Fe6Ge5 [C2/m, no. 12], 600 K by r2SCAN (remark: metallic, and in good metals electrons carry most of the heat; the lattice part leaves out scattering by electrons, so may be too high) → phonon thermal conductivity in the a direction inside one 100 nm grain 1.8 W/(m·K), b-axis lattice thermal conductivity of a single 100 nm grain 1.6 W/(m·K), lattice thermal conductivity along the c axis within a single 100 nm grain 1.3 W/(m·K)